{"compound": "In4BaSb2", "space_group": "C2/m", "method": "PBEsol", "calculated bandgap energy [eV]": 0.00}
{"compound": "Pt3Cu5", "space_group": "P4mm", "method": "EAM (force field)", "atomic volume [Å3/atom]": 12.5}